Within hybrid DFT (HSE06), the neutral point defect Va_In in zinc-blende InSb (F-43m, #216) (32-atom cell) is found to have a net spin moment of the cell of 3 μB and a largest spin moment on one atom of 0.193 μB.
The (11-20) surface plane of Al₃NiPd (P3m1, #156) (4.1 Å film) was studied in DFT (LDA), where its surface energy equals 1.75 J/m2.